Computed values

Q: What does SCAN+rVV10 give for ScPtNiZn (No. 119)?
A: The density of states within about 0.2 eV of the Fermi energy is 0.332 states/eV per atom and the Fermi velocity averaged over the Fermi surface is 6.237 10⁵ m/s.

Q: What does HSE06 give for MgZnS2 (I-42d) (at 3 GPa)?
A: The calculated band gap is 4.1 eV.

Q: What does LDA+U give for ceria (cerium(IV) oxide) (No. 225) (-4.5% isotropic strain within the (110) plane)?
A: The elastic strain energy is 60.85 meV/atom and the mean in-plane stress σ_∥ (positive = tensile) is -16.79 GPa.

Task: estimate the r2SCAN+D4 result for Li4HF3 (No. 221).
Answer: effective mass of electrons 1.24 m0